First-principles data

Pb4SnSe5 (I4/mmm), +1% biaxial strain in the (001) plane | PBE | V/N 30 Å³ per atom
w-BN, +2.4% [1-100] uniaxial strain, lateral dimensions fixed | PBE | frequency of the lowest Γ-point optical mode (negative values denote imaginary frequencies) 468.6 cm⁻¹ | average high-frequency dielectric constant 4.645 | polarization-averaged long-wavelength refractive index 2.155; vs experiment: unstrained BN (phase not stated): electronic permittivity = 4.5 (optical dielectric constant), refractive index = 2.117 (at 589 nm, 4-coordinate polymorph)
TiTaWMo (Cmm2), -1.6% biaxial strain in the (010) plane | EAM (force field) | strain energy E_s 10.37 meV/atom | average of the two in-plane principal stresses (tension taken as positive) -6.395 GPa
LaLuSc2O6 (I-42m) | r²SCAN | formation energy -3.7 eV atom⁻¹